Simulation summary

With HSE, we obtain for the Te(Si)-Pt(Si) complex in diamond cubic silicon (Fd-3m, no. 227) (spin magnetic moments of 0 and 1 μB in charge states +2 and +1, respectively) (remark: from an extrapolated curve; such barriers missed their lab check, and real ones can be far lower) a classical barrier for electron capture at charge state +2 (configuration-coordinate diagram) of 1.11 eV.

Calculations on the V(O)-Ag(Zn) complex in zincite (zinc(II) oxide) (spin magnetic moments of 0 and 1 μB in charge states +1 and 0, respectively) with DD-r2SCAN (remark: one charge is never the lowest (negative U); from an extrapolated curve; such barriers missed their lab check, and real ones can be far lower) yield a classical barrier for electron capture at charge state +1 (configuration-coordinate diagram) of 0.00 eV, a Marcus barrier for conduction-band electron capture by the +1 charge state of 0.00 eV and a hole capture barrier from Marcus theory (initial charge state 0) of 0.24 eV.

With HSE, we obtain for the V(N)-B(Al) complex in wurtzite aluminum nitride (spin magnetic moments of 1 and 0 μB in charge states 0 and -1, respectively) (remark: a lower electronic state was found; one vibration describes it poorly; such barriers missed their lab check, and real ones can be far lower) a classical barrier for electron capture at charge state 0 (configuration-coordinate diagram) of 0.16 eV, a Marcus barrier for conduction-band electron capture by the 0 charge state of 0.08 eV and a hole capture barrier from Marcus theory (initial charge state -1) of 1.61 eV.

Calculations on P on O's site in beta-Ga2O3 (C2/m) (on the O site with 3 Ga neighbours at a mean 1.91 Å, net spin 1 μB at charge 0 and 0 μB at charge -1) with DD-r2SCAN (remark: one charge is never the lowest (negative U); such barriers missed their lab check, and real ones can be far lower) yield a classical barrier for electron capture at charge state 0 (configuration-coordinate diagram) of 0.14 eV and a Marcus barrier for conduction-band electron capture by the 0 charge state of 0.13 eV.

With DD-r2SCAN, we obtain for Sn on Ga's site next to a vacancy of In in InGaZnO4 (P2/m) (with its cations ordered, on the In site with 6 O neighbours at a mean 2.19 Å, net spin 2 μB at charge 0 and 1 μB at charge -1) (remark: one charge is never the lowest (negative U); the same atoms are lower as another defect; from an extrapolated curve; such barriers missed their lab check, and real ones can be far lower) a classical barrier for electron capture at charge state 0 (configuration-coordinate diagram) of 0.21 eV and a classical hole-capture energy barrier from the crossing of the configuration-coordinate curves, initial charge -1 of 0.08 eV.

Calculations on the Ta(i) defect in β-silicon nitride (spin magnetic moments of 2 and 3 μB in charge states +3 and +2, respectively) with HISS (remark: such barriers missed their lab check, and real ones can be far lower) yield a classical hole-capture energy barrier from the crossing of the configuration-coordinate curves, initial charge +2 of 0.21 eV and a hole capture barrier from Marcus theory (initial charge state +2) of 0.21 eV.

Calculations on the Mg(Al) defect in rhombohedral perovskite LAO (spin magnetic moments of 2 and 1 μB in charge states +1 and 0, respectively) with HISS (remark: from an extrapolated curve; such barriers missed their lab check, and real ones can be far lower) yield a classical barrier for electron capture at charge state +1 (configuration-coordinate diagram) of 2.26 eV, a classical hole-capture energy barrier from the crossing of the configuration-coordinate curves, initial charge 0 of 0.08 eV and a hole capture barrier from Marcus theory (initial charge state 0) of 0.11 eV.

With DD-r2SCAN, we obtain for the Cl(As) defect in zinc-blende gallium(III) arsenide (spin magnetic moments of 0 and 1 μB in charge states +2 and +1, respectively) (remark: one charge is never the lowest (negative U); from an extrapolated curve; such barriers missed their lab check, and real ones can be far lower) a classical barrier for electron capture at charge state +2 (configuration-coordinate diagram) of 0.01 eV and a classical hole-capture energy barrier from the crossing of the configuration-coordinate curves, initial charge +1 of 0.25 eV.

With r²SCAN, we obtain for the In(Ga)-Fe(Ga) complex in wurtzite gallium(III) nitride (net spin moment: 5 μB for charge 0, 4 μB for charge -1, metastable defect configuration for charge -1) (remark: one charge would lose its carrier to a band; such barriers missed their lab check, and real ones can be far lower) a classical barrier for electron capture at charge state 0 (configuration-coordinate diagram) of 0.19 eV, a Marcus barrier for conduction-band electron capture by the 0 charge state of 0.19 eV, a classical hole-capture energy barrier from the crossing of the configuration-coordinate curves, initial charge -1 of 2.26 eV and a hole capture barrier from Marcus theory (initial charge state -1) of 2.34 eV.

Calculations on the F(O)-C(Si) complex in α-quartz silicon dioxide (P3221, no. 154) (net spin moment: 0 μB for charge +1, 1 μB for charge 0, metastable defect configuration for charge 0) with HISS (remark: such barriers missed their lab check, and real ones can be far lower) yield a classical hole-capture energy barrier from the crossing of the configuration-coordinate curves, initial charge 0 of 1.21 eV and a hole capture barrier from Marcus theory (initial charge state 0) of 1.23 eV.

Calculations on the Au(Al) defect in corundum (aluminum oxide) (spin magnetic moments of 1 and 0 μB in charge states -1 and -2, respectively) with r²SCAN (remark: the carrier changes its orbital on the way; such barriers missed their lab check, and real ones can be far lower) yield a classical barrier for electron capture at charge state -1 (configuration-coordinate diagram) of 0.74 eV, a Marcus barrier for conduction-band electron capture by the -1 charge state of 0.78 eV and a hole capture barrier from Marcus theory (initial charge state -2) of 0.60 eV.

Calculations on a vacancy on the Si sublattice paired with vanadium on the Si site in 4H-silicon carbide (hexagonal and quasi-cubic Si sites, net spin 0 μB at charge +1 and 1 μB at charge 0, metastable configuration at charge +1) with HSE (remark: the same atoms are lower as another defect; the spin is unsure; may be a broken-symmetry spin state; such barriers missed their lab check, and real ones can be far lower) yield a classical hole-capture energy barrier from the crossing of the configuration-coordinate curves, initial charge 0 of 0.04 eV and a hole capture barrier from Marcus theory (initial charge state 0) of 0.04 eV.

Calculations on the Ir(Ti) defect in rutile (titania) (spin magnetic moments of 2 and 3 μB in charge states +3 and +2, respectively) with HSE (remark: the spin is unsure; depends on the cell's size; the host also self-traps holes; such barriers missed their lab check, and real ones can be far lower) yield a classical hole-capture energy barrier from the crossing of the configuration-coordinate curves, initial charge +2 of 0.02 eV and a hole capture barrier from Marcus theory (initial charge state +2) of 0.02 eV.

Calculations on C on O's site in monoclinic ZrO2 (P21/c) (on the O site with 3 Zr neighbours at a mean 2.09 Å, net spin 2 μB at charge +2 and 1 μB at charge +1, in a metastable form at charge +1) with HISS (remark: one charge is never the lowest (negative U); the spin is unsure; from an extrapolated curve; such barriers missed their lab check, and real ones can be far lower) yield a classical barrier for electron capture at charge state +2 (configuration-coordinate diagram) of 0.49 eV.

With HISS, we obtain for the V(O)-V(Hf) complex in baddeleyite-type hafnia (on O bonded to 3 Hf at 2.08 Å on average, magnetization 2 μB per cell at charge +2 and 1 μB per cell at charge +1) (remark: the host also self-traps holes; such barriers missed their lab check, and real ones can be far lower) a classical hole-capture energy barrier from the crossing of the configuration-coordinate curves, initial charge +1 of 0.02 eV and a hole capture barrier from Marcus theory (initial charge state +1) of 0.02 eV.

With DD-r2SCAN, we obtain for the H(i) defect in zinc-blende ZnS (spin magnetic moments of 0 and 1 μB in charge states +1 and 0, respectively) (remark: a lower electronic state was found; one charge is never the lowest (negative U); one vibration describes it poorly; such barriers missed their lab check, and real ones can be far lower) a classical hole-capture energy barrier from the crossing of the configuration-coordinate curves, initial charge 0 of 0.10 eV.

With r²SCAN, we obtain for the Sc(Ce) defect in cubic cerium dioxide (spin magnetic moments of 1 and 0 μB in charge states 0 and -1, respectively) (remark: such barriers missed their lab check, and real ones can be far lower) a classical barrier for electron capture at charge state 0 (configuration-coordinate diagram) of 0.16 eV.

With DD-r2SCAN, we obtain for the N(O) defect in α-quartz germania (net spin moment: 1 μB for charge +2, 2 μB for charge +1, metastable defect configuration for charge +1) (remark: it has rearranged away from the named sites; the same atoms are lower as another defect; from an extrapolated curve; such barriers missed their lab check, and real ones can be far lower) a classical barrier for electron capture at charge state +2 (configuration-coordinate diagram) of 0.79 eV.

With HISS, we obtain for the Se(i) defect in zinc-blende ZnSe (F-43m, no. 216) (spin magnetic moments of 1 and 0 μB in charge states +1 and 0, respectively) (remark: such barriers missed their lab check, and real ones can be far lower) a classical barrier for electron capture at charge state +1 (configuration-coordinate diagram) of 2.08 eV, a Marcus barrier for conduction-band electron capture by the +1 charge state of 2.43 eV and a hole capture barrier from Marcus theory (initial charge state 0) of 0.01 eV.

Calculations on the N(O) defect in rock-salt magnesia (spin magnetic moments of 0 and 1 μB in charge states +3 and +2, respectively) with DD-r2SCAN (remark: it has rearranged away from the named sites; a lower electronic state was found; one charge is never the lowest (negative U); the carrier changes its orbital on the way; one vibration describes it poorly; from an extrapolated curve; such barriers missed their lab check, and real ones can be far lower) yield a classical barrier for electron capture at charge state +3 (configuration-coordinate diagram) of 0.43 eV.

With r²SCAN, we obtain for the Ru(Cd) defect in zinc-blende cadmium telluride (F-43m, no. 216) (net spin moment: 1 μB for charge +1, 2 μB for charge 0, metastable defect configuration for charge 0) (remark: the carrier changes its orbital on the way; from an extrapolated curve; such barriers missed their lab check, and real ones can be far lower) a classical barrier for electron capture at charge state +1 (configuration-coordinate diagram) of 0.23 eV and a classical hole-capture energy barrier from the crossing of the configuration-coordinate curves, initial charge 0 of 0.13 eV.

Calculations on interstitial H next to interstitial O in zinc-blende SiGe (F-43m) (an ordered alloy, net spin 0 μB at charge +1 and 1 μB at charge 0, in a metastable form at charge +1) with r²SCAN (remark: one charge is never the lowest (negative U); the carrier moves to other atoms on the way, and a lower barrier may exist; one vibration describes it poorly; such barriers missed their lab check, and real ones can be far lower) yield a classical hole-capture energy barrier from the crossing of the configuration-coordinate curves, initial charge 0 of 0.24 eV.

Calculations on the N(S) defect in 2H-tungsten disulphide (P63/mmc, no. 194) (spin magnetic moments of 1 and 0 μB in charge states 0 and -1, respectively) with HISS (remark: from an extrapolated curve; such barriers missed their lab check, and real ones can be far lower) yield a classical hole-capture energy barrier from the crossing of the configuration-coordinate curves, initial charge -1 of 0.29 eV.

With HSE, we obtain for the Al(Sn) defect in rutile stannic oxide (spin magnetic moments of 1 and 0 μB in charge states 0 and -1, respectively) (remark: the carrier changes its orbital on the way; such barriers missed their lab check, and real ones can be far lower) a classical barrier for electron capture at charge state 0 (configuration-coordinate diagram) of 0.13 eV.

Calculations on the F(O) defect in sinoite (disilicon dinitride oxide) (net spin moment: 1 μB for charge 0, 0 μB for charge -1, metastable defect configuration for charge 0) with HISS (remark: one charge is never the lowest (negative U); it has rearranged away from the named sites; one vibration describes it poorly; such barriers missed their lab check, and real ones can be far lower) yield a classical barrier for electron capture at charge state 0 (configuration-coordinate diagram) of 0.05 eV, a Marcus barrier for conduction-band electron capture by the 0 charge state of 0.06 eV and a hole capture barrier from Marcus theory (initial charge state -1) of 0.06 eV.

With HSE, we obtain for the Co(Hf) defect in hafnon (hafnium orthosilicate) (spin magnetic moments of 3 and 2 μB in charge states -2 and -3, respectively) (remark: such barriers missed their lab check, and real ones can be far lower) a classical barrier for electron capture at charge state -2 (configuration-coordinate diagram) of 0.22 eV.

With r²SCAN, we obtain for the Sb(La) defect in hexagonal lanthana (spin magnetic moments of 0 and 1 μB in charge states 0 and -1, respectively) (remark: one charge is never the lowest (negative U); from an extrapolated curve; such barriers missed their lab check, and real ones can be far lower) a classical barrier for electron capture at charge state 0 (configuration-coordinate diagram) of 0.33 eV and a Marcus barrier for conduction-band electron capture by the 0 charge state of 0.28 eV.